Computed values

LuMo on amorphous Al2O3; r2SCAN with HSE06 band edges (remark: a learned potential made the glass; doubtful); p-type SBH 4.92 eV